First-principles data

Zr4Ti3 in P63/m, no. 176 was studied in DFT-r2SCAN, where its D(EF) equals 0.97 per eV per atom.

Within DFT-r2SCAN, CaAgAu in Pnma, no. 62 is found to have a D(EF) of 0.36 per eV per atom.

Y4Ni3Pd in Pm was studied in DFT-r2SCAN, where its D(EF) equals 0.75 per eV per atom.

TiCo4Pt in F-43m, no. 216 was studied in DFT-r2SCAN, where its D(EF) equals 1.11 per eV per atom.

Within DFT-r2SCAN, ThBC in P4122, no. 91 is found to have a D(EF) of 0.33 per eV per atom.

Within r2SCAN+rVV10, LaBi2Sb2 in Cmcm, no. 63 is found to have a D(EF) of 0.37 per eV per atom.

CaAuAl in P21/m was studied in DFT-r2SCAN, where its D(EF) equals 0.48 per eV per atom.

Within r2SCAN+U+rVV10, NiPt2F11 in Ibam, no. 72 is found to have a D(EF) of 0.64 per eV per atom.

TbPt2Si in Pnma, no. 62 was studied in DFT-r2SCAN, where its D(EF) equals 0.36 per eV per atom.

Within DFT-r2SCAN, Au4Zn3 in R-3, no. 148 is found to have a D(EF) of 0.24 per eV per atom.

Within DFT-r2SCAN, Sr3Ir2In3 in Cmcm, no. 63 is found to have a D(EF) of 0.68 per eV per atom.

Dy3Ag4Sn4 in Immm was studied in DFT-r2SCAN, where its D(EF) equals 0.21 per eV per atom.